According to r²SCAN, trigonal Cd₅TiK [P3m1] has a ΔE_f of -0.04 eV per atom.
According to r²SCAN, triclinic Mn₃Sc₅Ca [P1] has a ΔE_f of 0.05 eV per atom.